Within DFT (PBEsol), ScPb2NbO6 in #25 (remark: doubtful) is found to have a hole conductivity effective mass (directional harmonic mean) of 0.547 m0.
Within DFT (PBE), CoCu in P-3m1 is found to have a magnetization M of 0.8 Bohr magnetons per atom.
ordered W0.5Mo0.5O3 in #11 (P21/m order with 33% unlike pairs) was studied in DFT (PBE) (remark: doubtful: it includes the strain energy of another functional's geometry), where its ΔE relative to the P21/m ordered structure (0% unlike pairs) equals -0.867 meV per atom.
ordered ZnTe0.5Se0.5 in #115 (+1% biaxial strain in the (100) plane, other dimensions held) was studied in DFT (PBE), where its ΔE vs. the undeformed cell equals 1.886 meV per atom and its mean biaxial stress (tension positive) equals 1.116 GPa.